{"formula": "Pd2Ca2As", "sg": "Immm, No. 71", "xc": "DFT-r2SCAN", "ε_1 at 633 nm": 6.5, "imaginary part of the dielectric function at 633 nm": 21}